| formula | system | method | remark | harmonic wavenumber [cm-1] |
|---|---|---|---|---|
| hydroxylated α-cristobalite SiO2(101) (single silanols, 4.9 OH/nm²) | band of the Si-O stretch of OH bonded to Hf and Si (one mode per cell) at the reacting site before the step O-HfCl3* + H2 → O-HfHCl2* + HCl (earlier: HfCl4 binds at O-H and loses Cl as HCl), simulation cell of 1.6 nm² | HSE06-D3(BJ) | such values missed their lab check in r2SCAN+rVV10; less sure, as it couples to atoms that were held | 838 |